{"formula": "Ni-Rh-Al compound Ni3RhAl8", "sg": "No. 221", "xc": "DFT-HSE06", "theoretical E_gap [eV]": 0.00}
{"formula": "In-Sn compound In6Sn", "sg": "No. 148", "case": "lead at the tin position, substituted fraction x = 1/5", "xc": "HISS", "remark": "doubtful", "DOS within ~0.4 eV of E_F [states/eV per atom]": 0.458}
{"formula": "Li2CuO2", "sg": "C2/m", "case": "Cd substituting for Li, 1 in 12", "xc": "DFT-r2SCAN", "substitution energy [eV]": 3.20}
{"formula": "Fe8N", "case": "(101) film, about 8 Å thick, with Mn for the outermost Fe", "xc": "DFT-r2SCAN", "theoretical E_gap [eV]": 0.00}
{"formula": "barium gold silicide BaAu3Si", "sg": "No. 12", "case": "neutral silicon antisite on the gold site (8-fold site), periodic cell with 30 atoms", "xc": "BEEF-vdW", "DOS within ~0.4 eV of E_F [states/eV per atom]": 0.380}
{"formula": "rubidium osmium fluoride Rb2OsF6", "sg": "No. 225", "xc": "DFT-r2SCAN", "maximum site-projected spin moment [μ_B]": 1.183}
{"formula": "Ag2Ga2Se3Te", "sg": "No. 5", "case": "germanium at the gallium position, substituted fraction x = 1/8", "xc": "DFT-HSE06", "remark": "doubtful: it includes the strain energy of another functional's geometry", "substitution energy [eV]": 1.93}
{"formula": "Cs-K-Au compound Cs4KAu5", "sg": "No. 123", "case": "(110) slab, 8.8 Å thick", "xc": "DFT-HSE06", "electron affinity [eV]": 2.38}
{"formula": "CaRh3Ga2", "sg": "P6/mmm", "case": "Pb substituting for Ga, 1 in 12", "xc": "r²SCAN+SOC", "DOS within ~0.4 eV of E_F [states/eV per atom]": 0.545}
{"formula": "calcium silver rhodium hydride CaAgRhH6", "sg": "No. 216", "case": "indium at the calcium position, substituted fraction x = 1/8", "xc": "mBEEF", "remark": "doubtful: it includes the strain energy of another functional's geometry", "substitution energy [eV]": 4.66}
{"formula": "gadolinium indium oxide Gd3InO6", "sg": "No. 148", "case": "lead at the indium position (site 2 of 2), substituted fraction x = 1/4", "xc": "DD-r²SCANH", "theoretical largest energy gap near the Fermi level [eV]": 2.442, "theoretical energy gap between occupied and unoccupied states [eV]": 1.833, "total magnetization of the cell [μ_B]": 85, "maximum site-projected spin moment [μ_B]": 6.943}
{"formula": "Ca-Bi compound CaBi", "sg": "No. 123", "case": "(110) slab, 13.1 Å thick", "xc": "DFT-r2SCAN", "workfunction [eV]": 3.64}